DFT results

formula, symmetry, functional, remark, result
titanium niobium tungsten oxide (TiNb3W2O7), Pmmm, r²SCAN, -, enthalpy of formation -1.98 eV/atom
PrTiO2N, P212121, r2SCAN+rVV10, 4f moments left out, magnetization M 0.00 μB per atom
SrIr2As2, I4/mmm, r2SCAN+rVV10, -, magnetization M 0.00 μB per atom
KSbO2, C2/c, r²SCAN, -, enthalpy of formation -1.65 eV/atom
In6Te5Se4, P31m, PBE, -, mass density 5.35 g/cc; E_compound − E_competing phases 32 meV/atom; cohesion energy 2.82 eV/atom
AsCl5, Pmmn, r2SCAN with independent particles and HSE06's gap, -, high-frequency dielectric constant ε_∞ in the independent-particle approximation 3.17; spread of the absorption onset energy E_onset between polarisations 0.43 eV; photovoltaic efficiency limit for an absorber thickness of 500 nm 3.2 %; absorption coefficient at 589 nm 0.00 per μm
K3(CO3)F, R3m, r²SCAN, -, "largest squared coupling factor of the longitudinal thickness mode 4.4 %; piezoelectric charge coefficient d_33 along the direction of its maximum 16.3 pC/N; e_33,max 0.33 C m⁻²; maximum longitudinal piezoelectric voltage coefficient 211.5 mV m/N; hydrostatic piezoelectric charge coefficient 7.6 pC/N; largest shear piezoelectric strain constant 16.9 pC/N"
KNa4In2, Pmmn, r2SCAN+rVV10, -, mass density 2.54 g/cc; E_compound − E_competing phases 38 meV/atom; cohesion energy 1.64 eV/atom; density of states at the Fermi energy 0.43 per eV per atom